First-principles data

CInMgY₂ (space group P4/mmm) was studied in r2SCAN meta-GGA, where its ρλ along the worst axis equals 19.1 ×10⁻¹⁶ Ω m². Co₂In₃Ti₃ (space group P6̄2m) was studied in r2SCAN meta-GGA, where its ρλ along the worst axis equals 36.4 ×10⁻¹⁶ Ω m². Within r2SCAN meta-GGA, Ba8IrPt2 (space group C2/m) is found to have a ρλ along the worst axis of 47.6 ×10⁻¹⁶ Ω m². Within r2SCAN meta-GGA, Ca₂Pd₆Sb₃ (space group P6̄2m) is found to have a ρλ along the worst axis of 38.2 ×10⁻¹⁶ Ω m².